First-principles data

Mo(110) surface with a 1/2 ML (2×1) oxygen overlayer in threefold sites, C atom (bonded to 2 O and C) of intact adsorbed tBuCOOH, coverage 0.89 per nm² by r2SCAN ΔSCF on r2SCAN+rVV10 geometries (remark: its lab check passed, but had no case like this) → C 1s core-electron binding energy (CEBE) from EF on a scale anchored to one measured line 287.52 eV
amorphous Si₃N₄, surface groups: 4.3 NH₂/nm² + 4.3 NH/nm², reaction N-H* + Hf(OiPr)4 → N-Hf(OiPr)3* + iPrOH (Hf(OiPr)4 = tetraisopropoxohafnium) at a full inhibitor layer of acetic acid (bound by AcOH + NH2* → C2H3O2* + NH3; 4.3 per nm²), 1.16 nm² cell, gas at 10 Pa by transition-state theory on r2SCAN+rVV10 (remark: not checked against measurements; crowded by its periodic images; its edge-sharing tetrahedra may be unusually reactive; one patch of a glass that a learned potential made; the slab has a lower form; with estimated vibrations) → kB T² d ln k/dT for the reaction from the adsorbed state at 250 °C 1.61 eV, log10 of the forward prefactor in s⁻¹ at 250 °C, with the adsorbed state as the initial state 13.1, log10[k(250 °C)/s⁻¹] for the adsorbed precursor state reacting -2.4
HCl + Ge(OH)(GeH₃)₃ → H₂O + GeCl(GeH₃)₃ (in water), undissociated molecules at 1 mol/L in pure water, no explicit solvent by DLPNO-CCSD(T)/CBS//B3LYP-D4 plus ωB97M-V/SMD solvation (remark: checked against only a few measurements) → G(products) − G(reactants) at 25 °C -62.7 kJ/mol
a-Al₂O₃ (7.2 OH/nm²), reaction TiCl4 → TiCl3* + Cl*, 1.11 nm² cell, gas at 10 Pa by transition-state theory on rev-vdW-DF2//r2SCAN+rVV10 (remark: this method missed its lab check on sticking probabilities; an unconfirmed saddle; one patch of a glass that a learned potential made; other bonds change too; the product can fall back, so it assumes a further step that takes 1 s; the saddle may be that of another motion; the slab has a lower form; with estimated vibrations) → log10(r_net / s⁻¹) per site at 150 °C, competing reactions neglected -3.3, log10(r_net / s⁻¹) per site at 250 °C, competing reactions neglected -5.0, log10(r_net / s⁻¹) per site at 350 °C, competing reactions neglected -6.4, log10(r_net / s⁻¹) per site at 450 °C, competing reactions neglected -7.5
gaseous Zr(hmds)2Cl2, from the crystal with space group P212121, 4 formula units per primitive cell, hypothetical packing copied from the Ti analogue by rev-vdW-DF2 → net dipole moment 3.06 D, ⟨Zr–Cl⟩ 2.379 Å, ⟨Zr–N⟩ 2.047 Å
clean CoSi₂(111) surface with Si–Co–Si trilayer termination, C atom (bonded to H and 2 C, and to Co of the surface; one of 2 alike) of intact adsorbed CpH, coverage 0.91 per nm² by RPBE ΔSCF on r2SCAN+rVV10 geometries (remark: its lab check passed, but had no case like this) → C 1s core-electron binding energy (CEBE) from EF on a scale anchored to one measured line 284.02 eV
dissociative electron attachment to gas-phase SnH₂I₂ yielding H⁻ and SnHI₂ by PBE0-D3(BJ)//ωB97X-D3(BJ) (remark: not checked against measurements) → 0 K thermochemical threshold energy 2.17 eV
reaction AlH* → Al* + H* on the Al/Sc-terminated Al₃Sc(111) surface by rev-vdW-DF2 (remark: this method missed its lab check) → ETS − EIS, with the adsorbed reactant as initial state 0.33 eV
amorphous mixed oxide of indium, gallium and zinc in the atomic proportions 1:3:2, Ga atom (bonded to 4 O; to 5 O without the defect; 2.42 Å from the defect) at an O vacancy holding one H (charge -1; as H on metal; the missing O was bonded to 3 Ga and 1 Zn; nearest metals Ga at 2.0 Å, Ga at 2.2 Å, Ga at 2.4 Å, Zn at 2.4 Å and Ga at 3.0 Å) by r²SCAN (remark: such values missed their lab check; a learned potential made the glass; it may ionize in a larger cell; metals trap two of the electrons, and in HSE06 such forms are almost never as stable as charge +1; includes a lasting rearrangement of the glass) → C_Q(⁷¹Ga) -20.3 MHz, η (EFG) 0.63
gas-phase reaction SiClI3 → SiClI + I2 by transition-state theory on PBE0-D3(BJ)//ωB97M-V with Lindemann falloff (remark: the same calculation in ωB97M-V missed its lab check on main-group rates; the saddle lies below the separated products) → log10 k (s⁻¹) at 300 °C in 100 Pa N₂ -12.1
decomposition of chemisorbed HI into hydrogen and iodine adatoms on Rh(111) pre-covered with 6.0 iodine atoms per nm², 1.01 nm² cell by harmonic transition-state theory on optB88-vdW//rev-vdW-DF2 (remark: the same calculation in rev-vdW-DF2 missed its lab check on clean surfaces' barriers; the saddle is mainly another motion than the bond's breaking) → 200 °C forward rate constant, log10(k/s⁻¹) 11.2, 300 °C forward rate constant, log10(k/s⁻¹) 11.6, 400 °C forward rate constant, log10(k/s⁻¹) 11.8, log₁₀(k_−1/s⁻¹), reverse step, per site with θ = 1 for each reacting adsorbate, T = 300 °C 4.1
SF6 adsorbed on bare cubic TaN(100), distorted, coverage 0.65 per nm², reacted: split into SF2 (on Ta) and 4 × F (on Ta), 4 S-F bonds opened by rev-vdW-DF2 (remark: the thin slab distorts; the surface is metastable, as it has a lower form) → shortest bond from adsorbate F to surface Ta 1.91 Å
Al(CH₃CH(CH₂)CH₃)2(acac)* dissociation into Al(CH₃CH(CH₂)CH₃)2* and acac* on Al/Ir-terminated IrAl(110), acac: acetylacetonate by optB88-vdW//rev-vdW-DF2 (remark: the same calculation in rev-vdW-DF2 missed its lab check; an earlier saddle may be higher; no saddle, and the path may rise further) → E_max(proposed path) − E(adsorbed reactant) 0.49 eV, maximum energy along the proposed reaction path, relative to the gas-phase reactant -1.49 eV
adsorbed O atom on CoSi(100) with mixed Co–Si termination by RPBE//rev-vdW-DF2 (remark: the same calculation in rev-vdW-DF2 missed its lab check) → formation energy relative to H₂O(g) and H₂(g) -0.04 eV
shorted ZrO₂ FeCAP (Pca21 phase, (001) orientation) with IrAl(110) on both sides, 8 cation planes thick, CsCl-type IrAl strained to fit the film, abrupt single-domain model, polarization counted from cubic fluorite by RPBE on r2SCAN+rVV10 geometries (remark: the same calculation in r2SCAN+rVV10 missed its lab check; sensitive to the k-mesh; includes any change in the interface's bonding) → Φn(P away from electrode) − Φn(P toward electrode) -0.12 eV
2H-molybdenum diselenide, Al interstitial (Alᵢ) by HSE06 + a hydrogenic model with r2SCAN's band mass (remark: a lower state may be missing; this method missed its lab check) → charge-state transition level (0/+) referenced to the VBM 1.36 eV, charge-state transition level (0/+) under the CBM 0.05 eV
dissociation of MoO₂(NH₃)Cl₂* into MoO₂Cl₂* and NH₃* on Mo/N-terminated β-Mo₂N(001) by harmonic transition-state theory on optB88-vdW//rev-vdW-DF2 (remark: the same calculation in rev-vdW-DF2 missed its lab check on barriers; the program warned about an electronic state; a lower minimum than the products' lies just after the saddle) → log₁₀(k_−1/s⁻¹), reverse step, per site with θ = 1 for each reacting adsorbate, T = 300 °C 4.8
diamond cubic Si (Fd-3m), In on Si's site next to interstitial O, charge 0, Cs symmetry, atom: the defect's O, with 2 Si as neighbours by r²SCAN → Einstein frequency along the stiffest axis (all other atoms fixed) 959 cm^-1, Einstein wavenumber along the intermediate principal axis (all other atoms fixed) 230 cm^-1, Einstein wavenumber along the softest principal axis (all other atoms fixed) 151 cm^-1
Si₂₂C₂₂O₃₃H₆₆ model of organosilicate glass (SiCOH) with a methyl-to-silicon ratio of 1, one He atom, at one cell's lowest site, centred 2.73 Å from the nearest atom of the undisturbed glass, closest contact He to H 2.74 Å by rev-vdW-DF2 on r2SCAN+rVV10 geometries (remark: not checked against measurements; the glass is a bond-switching model) → gas insertion energy E_ins (w.r.t. the free gas, negative for binding) -0.05 eV
an antiparallel bilayer of CdI2-type CaCl2 on InSe in AbbA CbA stacking, sites lettered from the bottom, anions in capitals, strained to a common lattice by HSE06 on r2SCAN+rVV10 geometries (remark: not checked against measurements) → VBM relative to the vacuum level above (at 0.22 of the way from Γ to K) -6.346 eV, VBM weight on layer 1 from the bottom 98 %, VBM weight on layer 2 from the bottom 2 %, E_CBM(Γ) − E_vac (top side) -4.022 eV, proportion of the conduction-band-edge state localised in layer 1 from the bottom 98 %, proportion of the conduction-band-edge state localised in layer 2 from the bottom 2 %
YAG (YAG) (Ia-3d), C substitutional on O (CO) by r²SCAN (remark: this charge state isn't settled) → C–O nearest-neighbour bond length for charge +1 1.51 Å, magnitude of the C displacement from its lattice site for defect charge +1 0.64 Å
LuPd₂Ge (Pnma), r2SCAN structure, axes c < b < a by HSE06 + Boltzmann transport with a constant mean free path (remark: the same calculation in r2SCAN missed its lab check) → Hall carrier density at 295 K from the absolute value of the average Hall coefficient 1.06 ×10²² cm⁻³, Hall mobility at 295 K normalized to a 1 nm mean free path 1.70 cm²/Vs
O-deficient site (V_O) with added F close to the a-HfO₂/a-InGa₃Zn₂O₈ interface, 1.0 Å into the amorphous HfO2 from interface 1 by HSE06 (remark: one site in one model; includes a wider rearrangement of the stack; a lower structure may be missing; not checked against measurements) → F dissociation energy to interstitial F 4.0 Å into a-HfO₂, EF at the VBM of a-InGa₃Zn₂O₈ -2.06 eV, binding energy of F relative to interstitial F at 4.0 Å into the amorphous HfO₂, positive for bound, EF at the a-InGa₃Zn₂O₈ midgap 0.80 eV, F dissociation energy to interstitial F 4.0 Å into a-HfO₂, EF at the CBM of a-InGa₃Zn₂O₈ 0.98 eV
the gas-phase dissociation AlMe2(NMe2)⁻ → AlMe(NMe2)⁻ + CH3 by ωB97M-V//ωB97X-D3(BJ) (remark: not checked against measurements; the ion is at best metastable) → ΔE_diss(0 K) 2.30 eV